Computed values

We ran r2SCAN on LaY2Rh2 [Cmcm] and found that its average net Bader charge per La atom is 1.19 e, its average net Bader charge per Y atom is 1.48 e and its average net Bader charge per Rh atom is -2.08 e.
We ran r2SCAN on monoclinic Ca<sub>2</sub>Pt<sub>2</sub>In<sub>3</sub>Sn [Cm] and found that its average net Bader charge per Ca atom is 1.40 e, its average net Bader charge per Pt atom is -1.58 e, its average net Bader charge per In atom is 0.12 e and its average net Bader charge per Sn atom is 0.00 e.
When tetragonal La<sub>2</sub>In<sub>8</sub>Al [P4/mmm] is calculated with r2SCAN, the average net Bader charge per La atom is 1.26 e, the average net Bader charge per In atom is -0.38 e and the average net Bader charge per Al atom is 0.54 e.
We ran r2SCAN on rhombohedral MgGa<sub>2</sub>O<sub>4</sub> [R3m] and found that its average net Bader charge per Mg atom is 1.75 e, its average net Bader charge per Ga atom is 1.97 e and its average net Bader charge per O atom is -1.42 e.
We ran r²SCAN+rVV10 on monoclinic C<sub>12</sub>H<sub>5</sub>Cl<sub>2</sub>F<sub>4</sub>Hg<sub>2</sub>NO<sub>2</sub> [P2<sub>1</sub>] and found that its average net Bader charge per N atom is 0.36 e, its average net Bader charge per H atom is 0.09 e, its average net Bader charge per Hg atom is 0.76 e, its average net Bader charge per C atom is 0.20 e, its average net Bader charge per O atom is -0.49 e and its average net Bader charge per Cl atom is -0.51 e.
We ran r²SCAN+rVV10 on rhombohedral Tb<sub>7</sub>RuI<sub>12</sub> [R-3] and found that its average net Bader charge per Tb atom is 1.60 e, its average net Bader charge per Ru atom is -2.82 e and its average net Bader charge per I atom is -0.70 e.
We ran r²SCAN+U on hexagonal SrNiO<sub>3</sub> [P6<sub>3</sub>/mmc] and found that its average net Bader charge per Sr atom is 1.68 e, its average net Bader charge per Ni atom is 1.47 e and its average net Bader charge per O atom is -1.05 e.
We ran r2SCAN on RhS2SeY4 [No. 10] and found that its average net Bader charge per Y atom is 1.75 e, its average net Bader charge per Rh atom is -2.22 e, its average net Bader charge per Se atom is -1.55 e and its average net Bader charge per S atom is -1.61 e.
We ran r²SCAN+rVV10 on MgCdSnCl6 [P-31c] and found that its average net Bader charge per Mg atom is 1.74 e, its average net Bader charge per Cd atom is 1.23 e, its average net Bader charge per Sn atom is 1.40 e and its average net Bader charge per Cl atom is -0.73 e.
We ran r²SCAN+U on CoF6RbSb [No. 143] and found that its average net Bader charge per Rb atom is 0.93 e, its average net Bader charge per Co atom is 1.53 e, its average net Bader charge per Sb atom is 2.24 e and its average net Bader charge per F atom is -0.78 e.
When cubic NbNiIn [F-43m] is calculated with r2SCAN, the average net Bader charge per Nb atom is 1.14 e, the average net Bader charge per Ni atom is -1.09 e and the average net Bader charge per In atom is -0.05 e.
When AcInO2Se [P21/m] is calculated with r2SCAN, the average net Bader charge per In atom is 1.70 e, the average net Bader charge per Ac atom is 2.21 e, the average net Bader charge per O atom is -1.37 e and the average net Bader charge per Se atom is -1.17 e.
When rhombohedral In<sub>7</sub>Te<sub>10</sub> [R32] is calculated with r²SCAN+rVV10, the average net Bader charge per In atom is 0.77 e and the average net Bader charge per Te atom is -0.54 e.
We ran r2SCAN on tetragonal Na<sub>2</sub>CaLuF<sub>8</sub> [I-4m2] and found that its average net Bader charge per Na atom is 0.91 e, its average net Bader charge per Ca atom is 1.70 e, its average net Bader charge per Lu atom is 2.47 e and its average net Bader charge per F atom is -0.75 e.
We ran r2SCAN on KMgGaF6 [Imma] and found that its average net Bader charge per K atom is 0.94 e, its average net Bader charge per Mg atom is 1.79 e, its average net Bader charge per Ga atom is 2.21 e and its average net Bader charge per F atom is -0.82 e.
When tetragonal Sr<sub>2</sub>Pt<sub>3</sub>SnGe<sub>4</sub> [P-4m2] is calculated with r2SCAN, the average net Bader charge per Sr atom is 1.41 e, the average net Bader charge per Pt atom is -1.16 e, the average net Bader charge per Sn atom is 0.26 e and the average net Bader charge per Ge atom is 0.10 e.
When rhombohedral Ca<sub>3</sub>Y [R-3m] is calculated with r2SCAN, the average net Bader charge per Ca atom is 0.47 e and the average net Bader charge per Y atom is -1.28 e.
When orthorhombic Mg(XeF<sub>2</sub>)<sub>2</sub>(AsF<sub>6</sub>)<sub>2</sub> [Pbam] is calculated with r²SCAN+rVV10, the average net Bader charge per Mg atom is 1.81 e, the average net Bader charge per As atom is 3.27 e, the average net Bader charge per Xe atom is 1.31 e and the average net Bader charge per F atom is -0.69 e.
When rhombohedral PdPt<sub>2</sub>Ga<sub>2</sub> [R-3m] is calculated with r2SCAN, the average net Bader charge per Pd atom is -0.21 e, the average net Bader charge per Pt atom is -0.71 e and the average net Bader charge per Ga atom is 0.81 e.
When trigonal SrScOsO<sub>6</sub> [P312] is calculated with r2SCAN, the average net Bader charge per Sr atom is 1.71 e, the average net Bader charge per Sc atom is 2.09 e, the average net Bader charge per Os atom is 2.78 e and the average net Bader charge per O atom is -1.10 e.
We ran r2SCAN on hexagonal Na<sub>6</sub>ZnO<sub>4</sub> [P6<sub>3</sub>mc] and found that its average net Bader charge per Na atom is 0.84 e, its average net Bader charge per Zn atom is 1.10 e and its average net Bader charge per O atom is -1.53 e.
We ran r²SCAN+rVV10 on C15H18N2O [P1] and found that its average net Bader charge per C atom is 0.16 e, its average net Bader charge per H atom is 0.06 e, its average net Bader charge per O atom is -1.08 e and its average net Bader charge per N atom is -1.21 e.
We ran r²SCAN+rVV10 on C20H18N4 [P-1] and found that its average net Bader charge per C atom is 0.20 e, its average net Bader charge per H atom is 0.06 e and its average net Bader charge per N atom is -1.30 e.
We ran r²SCAN+rVV10 on orthorhombic Cs<sub>2</sub>CuHgBr<sub>5</sub> [Cmc2<sub>1</sub>] and found that its average net Bader charge per Cs atom is 0.84 e, its average net Bader charge per Cu atom is 0.53 e, its average net Bader charge per Hg atom is 0.75 e and its average net Bader charge per Br atom is -0.59 e.
When monoclinic LaY<sub>2</sub>Ni<sub>4</sub>Ga<sub>2</sub> [C2/m] is calculated with r2SCAN, the average net Bader charge per La atom is 1.34 e, the average net Bader charge per Y atom is 1.55 e, the average net Bader charge per Ni atom is -0.87 e and the average net Bader charge per Ga atom is -0.47 e.
When the potassium palladium uranium telluride K2Pd2UTe4 [No. 12] is calculated with r²SCAN+rVV10, the average net Bader charge per K atom is 0.79 e, the average net Bader charge per Pd atom is -0.23 e, the average net Bader charge per U atom is 1.71 e and the average net Bader charge per Te atom is -0.70 e.
When orthorhombic V<sub>6</sub>Mn<sub>5</sub>Ga [Immm] is calculated with r2SCAN, the average net Bader charge per V atom is 0.62 e, the average net Bader charge per Mn atom is -0.56 e and the average net Bader charge per Ga atom is -0.88 e.
When monoclinic Ba<sub>3</sub>In<sub>7</sub>Sn<sub>4</sub> [C2/m] is calculated with r2SCAN, the average net Bader charge per Ba atom is 1.23 e, the average net Bader charge per In atom is -0.14 e and the average net Bader charge per Sn atom is -0.67 e.
When triclinic Sr<sub>2</sub>AgIrO<sub>6</sub> [P-1] is calculated with r2SCAN, the average net Bader charge per Ag atom is 0.97 e, the average net Bader charge per Sr atom is 1.64 e, the average net Bader charge per Ir atom is 2.26 e and the average net Bader charge per O atom is -1.09 e.
When rhombohedral Rb<sub>6</sub>AmO<sub>6</sub> [R-3] is calculated with r2SCAN, the average net Bader charge per Rb atom is 0.81 e, the average net Bader charge per Am atom is 2.46 e and the average net Bader charge per O atom is -1.22 e.
We ran r2SCAN on tetragonal Mg<sub>2</sub>Pt<sub>9</sub>Ge [P4/mmm] and found that its average net Bader charge per Mg atom is 1.66 e, its average net Bader charge per Pt atom is -0.46 e and its average net Bader charge per Ge atom is 0.80 e.
We ran r²SCAN+rVV10 on tetragonal Rb<sub>2</sub>TcBr<sub>5</sub>Cl [I4mm] and found that its average net Bader charge per Rb atom is 0.87 e, its average net Bader charge per Tc atom is 1.48 e, its average net Bader charge per Br atom is -0.52 e and its average net Bader charge per Cl atom is -0.59 e.